Crystal & Space group & System & Functional & E_surf [J m-2] \\
\hline
Se₂Y₃ & Pnma & (100) surface & r²SCAN & 0.75 \\